{"compound": "Al3N2P", "space_group": "Imm2", "method": "PBE+D3(BJ)", "remark": "doubtful: it includes the strain energy of another functional's geometry", "formation energy per atom [eV per atom]": -1.0}
{"compound": "Co2RhNi", "space_group": "Cmmm", "method": "DFT-PBEsol", "formation energy per atom [eV per atom]": 0.1}
{"compound": "IrCo3", "space_group": "Cmmm", "method": "RPBE", "formation energy per atom [eV per atom]": 0.0}
{"compound": "NbReB", "space_group": "Fmmm", "method": "DFT-PBEsol", "formation energy per atom [eV per atom]": -0.4}
{"compound": "AsNbS4", "system": "two-dimensional structure", "method": "DFT-PBEsol", "formation energy per atom [eV per atom]": -0.4}
{"compound": "LuYAl2O6", "space_group": "Fm-3m", "method": "DFT-PBEsol", "formation energy per atom [eV per atom]": -3.3}
{"compound": "W3MoS8", "space_group": "P-6m2", "method": "DFT (LDA)", "remark": "doubtful: it includes the strain energy of another functional's geometry", "formation energy per atom [eV per atom]": -1.0}
{"compound": "PbCaHf2O6", "space_group": "I-42m", "method": "DFT-PBE", "formation energy per atom [eV per atom]": -3.0}
{"compound": "MoVS4", "space_group": "P-3m1", "method": "PBE+D3(BJ)", "formation energy per atom [eV per atom]": -1.0}
{"compound": "Sr3BAsO3", "space_group": "P63/mmc", "method": "MACE-MPA-0 (machine-learned potential)", "formation energy per atom [eV per atom]": -2.5}
{"compound": "Nb3AsP2", "space_group": "Cm", "system": "Cm ordering, 50% unlike pairs", "method": "SevenNet-0 (machine-learned potential)", "formation energy per atom [eV per atom]": -0.8}
{"compound": "CsCuCl3", "space_group": "C2221", "method": "DFT-PBEsol", "formation energy per atom [eV per atom]": -1.2}
{"compound": "Zr4CoCu", "space_group": "I422", "method": "DFT-PBEsol", "formation energy per atom [eV per atom]": -0.2}
{"compound": "Zr4S3Se4Te", "space_group": "Cm", "method": "DFT (LDA)", "remark": "doubtful: it includes the strain energy of another functional's geometry", "formation energy per atom [eV per atom]": -1.3}
{"compound": "AuCuSnIn", "space_group": "P3m1", "method": "PET-MAD-S 1.6 (machine-learned potential)", "formation energy per atom [eV per atom]": -0.1}
{"compound": "Th3Si2", "space_group": "P4/mbm", "method": "DFT-PBEsol", "formation energy per atom [eV per atom]": -0.7, "lab value": "formation enthalpy -279.6 kJ/mol (298 K)"}